Simulation summary

HfZrW$_2$C$_4$ (space group P2/m) / optB88-vdW / DOS within ~0.2 eV of E$_F$ 0.282 states/eV per atom